First-principles data

* interstitial H near the Si3N4/Si(111) interface, 1.3 Å into the amorphous Si3N4 from interface 2, bonded to 1 N at charge +1, bonded to 1 N at charge -1, Fermi level at the VBM of Si, against H2 molecules: HSE06 hybrid DFT (remark: one site in one model; its rebonding leaves an atom further out short of a bond; the H stays a proton, with its electrons on the stack's own atoms; not checked against measurements) formation energy for a defect charge of 0 0.63 eV
* gaseous OMCTS, name: octamethylcyclotetrasiloxane: binary-encounter-Bethe (BEB) theory on G0W0 levels//ωB97X-D3(BJ) (remark: this method missed its lab check) maximum total electron-impact ionization cross section 43.5 Å²
* amorphous InGaZnO4 (cooled at 3 K/ps), In atom (bonded to 6 O at 2.07 to 2.35 Å), defect-free, quenched sample 6: r²SCAN with semicore states (remark: such values missed their lab check, which had only other elements; a learned potential made the glass) quadrupole coupling constant C_Q of ¹¹⁵In -256 MHz
* Ti(NMe2)4 adsorbed on bare GaN(10-10), molecular adsorption, coverage 1.01 nm⁻²: r²SCAN+rVV10 (remark: partly dissociated, with a bond stretched by over 18%) shortest Ti_ads–N_surf bond distance 2.02 Å, shortest N_ads–Ga_surf bond distance 1.96 Å, largest Ti-N bond length change, adsorbed minus free molecule 0.399 Å, largest C-N bond length change, adsorbed minus free molecule 0.036 Å
* β-gallium oxide in C2/m, H at an interstitial site paired with a substitutional S impurity at the O site, at the O site with 3 Ga neighbors (average distance 1.91 Å), spin moment 1 μB in the +2 charge state and 0 μB in the +1 charge state: r2SCAN meta-GGA (remark: one charge is never the lowest (negative U); the pair isn't bound at some charges; from an extrapolated curve; such values missed their lab check) lattice relaxation energy in charge state +2, starting from the relaxed structure of charge state +1 0.73 eV, Huang–Rhys factor S for relaxation in charge state +2 from the geometry of charge state +1 21
* SiMe3(NHSiMe3) adsorbed on bare Ti(0001), molecular adsorption, coverage 0.84 nm⁻²: r²SCAN+rVV10 (remark: this method missed its lab check; the slab's magnetism is unchecked; the slab's magnetism is probably much exaggerated; at best metastable, as a reacted form is lower in r2SCAN+rVV10) E_ads (negative for stable adsorption) -0.72 eV
* single Zn adatom at a triangular-microfacet step edge (B step) on the (111) face of Rh: transition-state theory on r²SCAN+rVV10 with PBEsol's prefactor (remark: this method missed its lab check on barriers; the slab's magnetism may be an artefact) hop frequency per pathway along the bottom of the step at 25 °C 4.1e+06 s⁻¹, hop frequency per pathway along the bottom of the step at 100 °C 5.8e+07 s⁻¹, hop frequency per pathway along the bottom of the step at 250 °C 1.2e+09 s⁻¹, hop frequency per pathway along the bottom of the step at 400 °C 6.2e+09 s⁻¹
* acid hydrolysis of the Si–N bond in the silicon nitride cluster model Si(NH2)3-NH2 by H3O⁺ in aqueous solution, associative attack at 1 molar etchant, with 6 more water molecules included explicitly: LC-ωPBE-D3(BJ)/SMD//B3LYP-D4 (remark: this method missed its lab check; the change with temperature is unreliable; ωB97M-V's Si-N barriers are far below those from measured etch rates) base-10 logarithm of the per-bond Eyring rate in s⁻¹ at 80 °C and an etchant concentration of 1 mol L⁻¹ 6.7, base-10 logarithm of the per-bond Eyring rate in s⁻¹ at 160 °C and an etchant concentration of 1 mol L⁻¹ 8.2
* amorphous InZnO_x (In/Zn = 1/1), O atom (neighbours Zn at 1.87 Å (which has 3 O), Zn at 1.94 Å (4 O), Zn at 2.03 Å (4 O), Zn at 2.14 Å (4 O); 2.28 Å from the defect) at an O vacancy (charge +2; the missing O was bonded to 1 In and 2 Zn; nearest metals Zn at 2.1 Å, Zn at 2.1 Å, In at 2.5 Å, In at 3.4 Å and Zn at 3.5 Å): r²SCAN with half a core hole (remark: such values missed their lab check; a learned potential made the glass) E_onset(with defect) − E_onset(without defect) for the same atom's O K-edge absorption -0.23 eV, shift of the intensity-weighted mean energy of the O K-edge absorption vs. the same atom with the defect absent -0.19 eV
* aluminum nitride, substitutional Ta impurity at the Al site, charge 0, spin 1, about C3v symmetry, nucleus: Ta with 5 N at 2.04 to 2.65 Å, part of the defect and with the most spin: DD-PBE0 on HSE06 geometries net unpaired spin inside the atomic Voronoi polyhedron 1.289 electrons
* α-cristobalite SiO2(101) with 4.9 single silanols per nm², etch step (*O)2SiF2 + HCl(g) + NH3(g) → (*O)SiClF2 + *OH + NH3(g) (HCl breaking the Si-O back bond, with NH3 as the proton's relay; once the site has reacted with 1 HF), 1.63 nm² cell: HSE06-D3(BJ)//r²SCAN+rVV10 with a CCSD(T) cluster correction (remark: r2SCAN+rVV10 missed its lab check on barriers; a higher saddle may lie on the way; the saddle covers only a later part of the step; the saddle covers only part of the step) reverse barrier from the adsorbed products 0.12 eV
* aqueous cleavage of the Si-As bond of SiH2(OH)-AsH2 (a cluster model of arsenic-doped silicon) by water (helped by NH3), associative attack at 1 molar etchant, with 3 more water molecules included explicitly: r²SCAN-D4/SMD//B3LYP-D4 (remark: this method missed its lab check) ΔG of the product complex vs. separated reactants (25 °C) -49.9 kJ mol⁻¹
* the gas-phase addition W((CH3)3CN)2(N(CH3)2)2 + N2H4 → W((CH3)3CNH)((CH3)3CN)(N(CH3)2)2(NH2NH): PBE0-D3(BJ)//ωB97X-D3(BJ) (remark: not checked against measurements) enthalpic barrier at 298 K from infinitely separated reactants along the singlet reaction path 71.1 kJ mol⁻¹
* F-43m 3C-SiC with Be impurities filling 6.25% of the Si sites (N_Be = 3.0×10²¹ cm⁻³), ordered doping, neutral -43m-symmetry centers, lattice parameters constrained to undoped r2SCAN values, excluding spin-orbit coupling: TASK on r²SCAN geometries (remark: not checked against measurements; another form is close in energy, and other methods may prefer it) doping-induced shift of the lowest level of the split valence band edge (minority spin) -0.623 eV, lowest E_v sublevel spectral weight (minority spin) 16 %, shift of the second-lowest minority-spin VBM-derived level upon doping 0.394 eV, minority-spin spectral weight of the second-lowest VBM sublevel 83 %
* bare NiSi(010), in the setting Pnma, whose b is the shortest axis, Co atom (bonded to H and 6 C, and to 2 Si of the surface) of intact adsorbed CoCp2, coverage 0.89 per nm²: r²SCAN ΔSCF on r²SCAN+rVV10 geometries (remark: its lab check passed, but had no case like this; the thin slab distorts; the surface is metastable, as it has a lower form; partly dissociated, with a bond stretched by over 18%; its calibration, in a metal, may not carry over; a bond of the surface opens; less sure for a transition metal in a compound) Co 2p3/2 core-level binding energy (CLBE, Fermi-level reference, aligned to one measured peak) 778.68 eV
* TaSi2 in P6222, Nb on Ta's site: RPBE on r²SCAN geometries (remark: not checked against measurements) defect formation energy of dissolved Nb, chemical potentials fixed by bulk Nb and bulk Ta -0.26 eV